Computed values

When Th2Pd (I4/mcm, No. 140) is calculated with r²SCAN, the resistivity times mean free path along worst axis is 14.3 ×10⁻¹⁶ Ω m². We ran r²SCAN on SrAg4Al6 (P-6m2, No. 187) and found that its nearest neighbours (Ag–Al) is 2.63 Å and its nearest neighbours (Sr–Ag) is 3.38 Å.